* hexagonal N3NbTa2 (#189), shear strain of +3% between the [1-100] and [11-20] directions: PW91 density of states within about 0.2 eV of the Fermi level 0.127 states/eV per atom
* HfZrGa (Ima2): PBE density of states within about 0.2 eV of the Fermi level 0.870 states/eV per atom
* cubic BiCaTl (#216): PBE+D3 (remark: doubtful) density of states within about 0.2 eV of the Fermi level 0.458 states/eV per atom
* NbO2 (P42/mnm), on the lattice of RuO2: LDA density of states within about 0.2 eV of the Fermi level 0.625 states/eV per atom
* Ni3Zn3GaSb (Amm2), at 8 GPa: LAK density of states within about 0.2 eV of the Fermi level 0.358 states/eV per atom
* W3Mo5 (C2), +2.4% biaxial strain in the (001) plane: PBEsol density of states within about 0.2 eV of the Fermi level 0.577 states/eV per atom, mean in-plane stress, positive in tension 10.84 GPa
* monoclinic Al3CuHf2 (#8), under biaxial strain of -1% in the (001) plane: PBE density of states within about 0.2 eV of the Fermi level 0.366 states/eV per atom
* 1T-platinum(IV) selenide (#164): PBE+rVV10L density of states within about 0.2 eV of the Fermi level 0.234 states/eV per atom
* Ta2V3C5 (P-6m2), on the lattice of Ta2Nb3C5: vdW-DF-cx density of states within about 0.2 eV of the Fermi level 0.762 states/eV per atom, spin polarisation near the Fermi level 1.56 %, largest spin moment on one atom 0.799 μB
* hexagonal NTiVZr (#187), under biaxial strain of -1% in the (0001) plane: vdW-DF2 density of states within about 0.2 eV of the Fermi level 1.170 states/eV per atom, energy relative to the unstrained cell 3.432 meV/atom, mean in-plane stress, positive in tension -3.200 GPa
* monoclinic Cu3Ni3Sn2 (#6), at 9 gigapascals: LDA (VWN) density of states within about 0.2 eV of the Fermi level 0.482 states/eV per atom
* ZrTiSi2 (Pmmn): optB88-vdW density of states within about 0.2 eV of the Fermi level 0.433 states/eV per atom